Computed values

## GaFe₄Y (space group F-43m)
r2SCAN results
interband imaginary permittivity ε″ at 0.5 eV: 136
interband imaginary permittivity ε″ at 0.75 eV: 89
interband imaginary permittivity ε″ at 1 eV: 38
interband imaginary permittivity ε″ at 1.25 eV: 19
interband imaginary permittivity ε″ at 1.5 eV: 19
interband imaginary permittivity ε″ at 2 eV: 22

## Zr₃Ac₂K₂O₁₀ (space group I4/mmm)
r2SCAN results
mean net atomic charge of K from Bader analysis: 0.84 e
mean net atomic charge of Ac from Bader analysis: 2.29 e
mean net atomic charge of Zr from Bader analysis: 2.60 e
mean net atomic charge of O from Bader analysis: -1.41 e

## TlNpTaO6 (space group Imma)
r2SCAN+U results
nearest-neighbour bond length d(Ta–O): 1.96 angstrom
nearest-neighbour bond length d(Np–O): 2.05 angstrom
nearest-neighbour bond length d(Tl–O): 2.71 angstrom

## Ga₄AuCu₃Ca₂ (space group P-4m2)
r2SCAN results
theoretical E_gap: 0.0 eV

## PuUBa₂O₆ (space group I4/m)
r2SCAN+U results
nearest-neighbour bond length d(U–O): 2.16 angstrom
nearest-neighbour bond length d(Pu–O): 2.32 angstrom
nearest-neighbour bond length d(Ba–O): 2.78 angstrom

## HfTi2Ni3PdAs4 (space group Pm)
r2SCAN results
(ρλ)_max (worst transport axis): 183 ×10⁻¹⁶ Ω m²

## TaRu5 (space group Cmmm)
r2SCAN results
mean net atomic charge of Ta from Bader analysis: 1.43 e
mean net atomic charge of Ru from Bader analysis: -0.29 e

## AuAgCs₄As₂ (space group C2/m)
r2SCAN+rVV10 results
arsenic 4s occupation number per atom: 1.8
DOS-weighted average of E − E_VBM over occupied As 4s states: -9.85 eV
arsenic 4p occupation number per atom: 4.5
DOS-weighted average of E − E_VBM over occupied As 4p states: -1.38 eV

## CuGd (space group Pm-3m)
r2SCAN results
reflectivity (450 nm): 39 %
reflectivity (550 nm): 40 %
reflectivity (633 nm): 52 %
reflectivity (650 nm): 55 %

## GaLiP₂Se₆ (space group P-31c)
r2SCAN+rVV10 shifted to the HSE06 gap results
n_o(589 nm): 3.30
RI at 589 nm (along c): 2.65

## PtSrP₂O₇ (space group Imma)
r2SCAN results
incompressibility: 72 GPa

## Cs3Ga2F9 (space group P63/mmc)
r2SCAN shifted to the HSE06 gap results
energy at which direct absorption first reaches 1 per micrometre: 8.46 eV
theoretical optical absorption onset relative to E_g: 0.10 eV
energy at which direct absorption first reaches 10 per micrometre: 9.14 eV
direct absorption coefficient at 589 nm: 0.00 per μm
ideal solar conversion efficiency of a 0.5 micron thick PV cell without phonon-assisted absorption: 0.0 %